DFT results

Within r²SCAN, Li₂NiPb (F4̄3m) is found to have a calculated band gap Eg of 0.00 eV.
Within r2SCAN+rVV10, ThOsI (P4/nmm) (remark: the magnetic order is undecided) is found to have a magnetic moment per atom of 0.04 μB/atom.